Formula & Space group & System & Theory & Remark & Result & experiment \\
\hline
ReSSe & - & sheet & r²SCAN & doubtful & vacuum work function 4.27 eV & - \\
In5Al2PAs6 & Imm2 & - & GGA-PBEsol & - & calculated VBM–CBM gap 0.22 eV & - \\
MgCuZn4O6 & P3m1 & at a pressure of 4 GPa & GGA-PBE & - & relative change in volume ΔV/V0 -2.912 % & - \\
ordered CdSe0.4Te0.6 & I-4m2 & at a pressure of 3 GPa & PET-OMat-S (machine-learned potential) & - & mean atomic volume 31.5 Å^3/atom & - \\
BaFeO3 & Pm-3m & +1.5% shear strain between [001] and [110] & DFT-LDA & - & mean NN distance 2.090 Å; smallest first-neighbour distance of iron 1.933 Å; maximum first-shell Fe–neighbour separation r_max 1.933 Å & - \\
beta-Zr & - & - & PBEsol+SOC & - & calculated VBM–CBM gap 0.00 eV & band gap = 0 eV (β (bcc), metallic, no gap) \\
BaAg2ZrTe4 & Cmm2 & uniaxial strain ∥ [010]: -0.5% & GGA-PBE & - & lattice parameter a 8.803 Å; length of lattice vector b 10.55 Å; lattice constant c 6.097 Å; theoretical density 5.598 g/cm^3; mean NN distance 2.841 Å; smallest first-neighbour distance of barium 3.298 Å & - \\
OsSbS & P21/c & uniaxial strain ∥ [100]: +3% & SevenNet-l3i5 (machine-learned potential) & - & strain energy per atom 5.757 meV atom⁻¹; uniaxial tensile stress (negative in compression) 3.246 GPa & - \\